Simulation summary

With LDA, we obtain for Ag4 Ba1 Se6 Sr3 (Cm) (remark: doubtful: it includes the strain energy of another functional's geometry) an enthalpy of mixing ΔH_mix from the C2/m end members Ba2Ag2Se3 and Sr2Ag2Se3 of -5.908 meV/atom.